Computed values

RPBE//r2SCAN+rVV10 predicts that the reaction O-Ta(NMe2)2(OH)2* + H2O → O-Ta(NMe2)(OH)3* + HNMe2 (co-reactant's ligand exchange; following O-H* + Ta(NMe2)5 → O-Ta(NMe2)4* + HNMe2 and then O-Ta(NMe2)4* + H2O → O-Ta(NMe2)3(OH)* + HNMe2 and then O-Ta(NMe2)3(OH)* + H2O → O-Ta(NMe2)2(OH)2* + HNMe2; the grafted Ta is bonded to one O and one OH of the surface) on OH-terminated α-cristobalite SiO2(101) with 4.9 OH nm⁻² as single silanols (1.63 nm² cell) (remark: r2SCAN+rVV10 missed its lab check on barriers) has an intrinsic activation energy (adsorbed state to transition state) of 0.46 eV, a transition-state energy relative to the separated reactants of 0.21 eV, a reverse activation energy relative to the adsorbed products of 1.19 eV and an overall barrier Eb (biggest climb from any state to a downstream state, up to and including desorption) of 0.60 eV.